Calculated properties

According to HSE06, the CoCu₂ (11-20) surface in P-6m2 (thickness t = 4.9 Å) has an electron work function of 4.3 eV.
According to LDA, the (010) surface of Ca3Mg2In3 in Immm (7.4 Å film) has an electron work function of 2.6 eV.